Calculated properties

According to LAK on r²SCAN geometries, the O atom (of those within 4 Å) whose 1s level changes most at an O vacancy (charge 0) in a-InGaZnO4 obtained at a quenching rate of 3 K ps⁻¹ (remark: such values missed their lab check; a learned potential made the glass; some sites may ionize in a larger cell; some sites include a lasting rearrangement of the glass) has a mean abs(C_Q) of ¹⁷O over 27 sites of 3.59 MHz, a ¹⁷O NMR quadrupolar coupling magnitude abs(C_Q), lowest of 27 sites of 1.38 MHz, a ¹⁷O NMR quadrupolar coupling magnitude abs(C_Q), highest of 27 sites of 5.23 MHz, a 1σ dispersion in the magnitude of C_Q (e²qQ/h) for ¹⁷O over 27 sites of 1.08 MHz, an average absolute ¹⁷O quadrupole coupling constant C_Q for the 3 sites where O is bonded to 2 Ga and 2 Zn of 2.34 MHz and a size of the quadrupole coupling C_Q of ¹⁷O (mean over the 6 sites where it's bonded to 1 In, 1 Ga and 1 Zn) of 4.14 MHz.